Computed values

Calculations on SrPdSbO₆ (P312, #149) with r²SCAN yield a spontaneous magnetization of 0.091 T and a spin polarisation P(EF) of -100 %.
With r²SCAN, we obtain for Ag₄Au₄Sb (I4/mmm, #139) an average Bader charge of Ag of 0.17 e, an average Bader charge of Au of -0.24 e and an average Bader charge of Sb of 0.29 e.
With r²SCAN, we obtain for La3Sc5 (Cmmm) a C44 of 32.3 GPa, a C55 of 42.3 GPa and a C66 of 41.2 GPa.
With r²SCAN, we obtain for Ag₂TaV₂S₆ (P-1, #2) an energy separation to the next valence band of the same spin of 0.17 eV.
With r²SCAN, we obtain for the 119Sn Mössbauer spectrum of Sr2SnMoO6 (P21/c) a Sn Mössbauer shift δ (w.r.t. CaSnO₃ or SnO₂) of 0.10 mm/s, a Mössbauer quadrupole splitting of tin of 0.39 mm/s, an electric field gradient Vzz at Sn of -4.71 ×10²¹ V/m² and a ηQ(Sn) of 0.14.
With r²SCAN, we obtain for Y₆Ni₂Zn (Immm, #71) a C11 of 91.6 GPa, a C12 of 38.6 GPa, a C13 of 47.8 GPa, a C22 of 100 GPa, a C23 of 33.3 GPa and a C33 of 96.8 GPa.
With r²SCAN, we obtain for Ba₅InGe₂ (I4/mcm, #140) an average volume of barium atoms by Bader partitioning of 35.9 Å3, an average volume of indium atoms by Bader partitioning of 68.1 Å3 and an average volume of germanium atoms by Bader partitioning of 41.4 Å3.
Calculations on CsRb2HgH5 (I4/mcm) with r²SCAN yield a nearest-neighbour Hg–H distance of 1.80 Å, a nearest-neighbour Rb–H distance of 2.98 Å and a nearest-neighbour Cs–H distance of 3.06 Å.
With r²SCAN, we obtain for Ho₅Si₃C (P6₃/mcm, #193) an electric field gradient Vzz at Si of 3.94 ×10²¹ V/m², a ηQ(Si) of 0.23, an electric field gradient Vzz at C of -1.19 ×10²¹ V/m² and a ηQ(C) of 0.00.
Calculations on Mg₂OsH₄ (Cmcm, #63) with r²SCAN yield an energy above the hull (EAH) of 0.0 meV atom⁻¹, an E_coh of 3.34 eV/atom, a theoretical density of 5.68 g/cc and a ΔEf with SOC of -0.353 eV/atom.
Calculations on Ba₂Au₄GaSn₃ (P-4m2, #115) with r²SCAN yield a reflectivity for light of wavelength 450 nm of 49 %, a reflectivity for light of wavelength 550 nm of 55 %, a reflectivity for light of wavelength 633 nm of 57 % and a reflectivity for light of wavelength 650 nm of 57 %.
With r²SCAN, we obtain for Ba₂PdGe (Amm2, #38) an ε2 at 0.5 eV excluding the intraband (Drude) term of 18, an ε2 at 0.75 eV excluding the intraband (Drude) term of 12, an ε2 at 1 eV excluding the intraband (Drude) term of 17, an ε2 at 1.25 eV excluding the intraband (Drude) term of 14, an ε2 at 1.5 eV excluding the intraband (Drude) term of 14 and an ε2 at 2 eV excluding the intraband (Drude) term of 12.
Calculations on Tl₃U₂TiSe₆ (C2/m, #12) with r2SCAN+rVV10 yield a spontaneous magnetization of 0.25 T and a spin polarisation P(EF) of 100 %.
Calculations on C₄H₄O₂ (P2₁, #4) with r2SCAN+rVV10 yield an electron effective mass along a direction 17° from [100] of 1.3 m0, a me* along b of 2.1 m0 and an effective electron mass at 17° to the ab-plane normal of 3.6 m0.
Calculations on IrClF₄ (P2₁, #4) with r2SCAN+rVV10 yield an energy above the hull (EAH) of 34 meV atom⁻¹, an E_coh of 3.49 eV/atom, a theoretical density of 5.06 g/cc, a ΔEf with SOC of -1.441 eV/atom and a cohesion energy calculated with SO coupling of 3.39 eV/atom.
With r²SCAN, we obtain for Ba6Rh2PdAu (R3) an unscreened plasma frequency of 2.25 eV, a square root of the mean-square Fermi velocity of 3.39 ×10⁵ m/s, an electrical resistivity times electron MFP of 34.8 ×10⁻¹⁶ Ω m², an ωp,min of 1.98 eV, a largest principal value of ωp of 2.71 eV and a best-axis ρλ of 25.3 ×10⁻¹⁶ Ω m².
Calculations on Ti₂TaB (Cmcm, #63) with r²SCAN yield a reflectivity for light of wavelength 450 nm of 49 %, a reflectivity for light of wavelength 550 nm of 56 %, a reflectivity for light of wavelength 633 nm of 57 % and a reflectivity for light of wavelength 650 nm of 57 %.
Calculations on AuAsTe2 (P2) with r2SCAN+rVV10 yield a bulk modulus of 28 GPa.
Calculations on Bi3InSe6 (R3m) with r2SCAN+rVV10 yield an electron occupation of the 4p subshell per selenium atom of 4.5 and a mean energy of the filled selenium 4p states measured from the valence band edge of -2.46 eV.
Calculations on Au₂TlP (I-42d, #122) with r2SCAN+rVV10 shifted to the HSE06 gap yield a calculated absorption edge offset above Eg of 0.48 eV, an energy at which direct absorption first reaches 10 per micrometre of 1.25 eV, a direct-transition absorption coefficient α(589 nm) of 35 per μm and a maximum theoretical PV efficiency for a 0.5-micrometer-thick absorber (direct absorption only) of 12.2 %.
Calculations on CaRhPdIn (F-43m, #216) with r²SCAN yield an ε2 at 3 eV excluding the intraband (Drude) term of 8.1 and an ε2 at 5 eV excluding the intraband (Drude) term of 4.2.
With r²SCAN, we obtain for YRh₂GeSi (I4mm, #107) a CIE L* of 77, a CIE 1976 a* coordinate of -2, a b* of 12 and a chroma in the CIE L*a*b* colour space of 12.
Calculations on C₁₅H₁₆N₂O (Cc, #9) with r2SCAN + SOC yield a VB spin splitting of 0.00 meV and a spin-orbit-induced spin splitting in the conduction band of 0.00 meV.
Calculations on Sr₃Ga₂Sb₄ (C2/c, #15) with r2SCAN+rVV10 yield a calculated minimum direct band gap of 0.40 eV and a calculated band gap with SOC of 0.21 eV.